Simulation summary

| compound | space group | system | method | remark | result | measured |
|---|---|---|---|---|---|---|
| Zr2VSnSe8 | P-3m1, No. 164 | - | vdW-DF-cx | - | DOS near E_F (about ±0.4 eV) 0.339 states/eV per atom; spin polarization near E_F 55.93 %; maximum site-projected spin moment 1.379 μB | - |
| SrTi2GeO6 | P4/mmm, No. 123 | - | DFT-PBEsol | - | softest optical mode frequency at q = 0 (negative if unstable) -200.3 cm-1 | - |
| ZrHf3O8 | P2/m, No. 10 | - | MACE-MPA-0 (machine-learned potential) | - | formation enthalpy -3.7 eV per atom | - |
| Al2PSb | R3m, No. 160 | +0.8% (0001) biaxial strain | PET-MAD-S 1.6 (machine-learned potential) | - | softest optical mode frequency at q = 0 (negative if unstable) 74.98 cm-1 | - |
| AuCuCoSn | P3m1, No. 156 | - | DFT-PBEsol | - | cell volume per atom 17 Å³/atom | - |
| zincite (zinc oxide) | - | uniaxial strain ∥ [1-100]: -0.8% | DFT-PBE | - | cell length a 3.263 Å; unit-cell edge length c 5.304 Å; mass density 5.495 g/cm³; average nearest-neighbor distance 1.997 Å; d_min(Zn–first shell) 1.997 Å; maximum first-shell bond length around zinc 2.005 Å | unstrained ZnO (P63mc): density 5.6 g/cm³ (pigment); unstrained ZnO (wurtzite, P63mc): a = 3.25, c = 5.213 Å (298 K) |
| K2AgVSe4 | Fddd, No. 70 | -1% (001) biaxial strain | DFT-PBE | - | computed direct band gap 1.074 eV | - |
| Si2N2O | Cmc21 | -1% uniaxial strain along [100] | WC | - | computed direct band gap 5.190 eV | - |
| Sn5ZnO6 | Pmm2, No. 25 | uniaxial strain ∥ [010]: -1% | r²SCAN+D3(BJ) | doubtful: the gap is so narrow that the bands may be inverted | m_e* 0.42 m₀ | - |
| Sc3AlN4 | Pm-3m, No. 221 | - | LAK | - | computed direct band gap 1.034 eV | - |
| LiAgNb2O6 | R3 | +3.6% biaxial strain in the (0001) plane | HSE06@PBE | - | computed direct band gap 4.546 eV | - |
| CsCu2Br3 | Cmcm, No. 63 | -1.2% (001) biaxial strain | DFT-PBE | - | softest optical mode frequency at q = 0 (negative if unstable) -33.61 cm-1; mean clamped-ion dielectric constant 3.549; orientationally averaged refractive index in the long-wavelength limit 1.884 | - |
| Ni3Cu3Sn2 | Pm | -3% uniaxial strain along [001] | DFT-PBEsol | - | DOS near E_F (about ±0.2 eV) 0.515 states/eV per atom | - |
| CuAu-ordered GaAlAs2 | P-4m2, No. 115 | -0.5% (001) biaxial strain | PBEsol+D3 | - | computed band gap E_g 0.8 eV | - |
| MgCdZnS3 | P3m1, No. 156 | - | DFT-PBE | - | second-order elastic constant C13 37.91 GPa; second-order elastic constant C33 105.6 GPa; second-order elastic constant C44 18.04 GPa | - |
| rhombohedral germanium telluride | - | - | DFT-PBEsol | - | computed band gap E_g 0.4 eV | optical gap 0.8 eV (crystalline, approximate absorption edge, probably Burstein-shifted above the true gap) |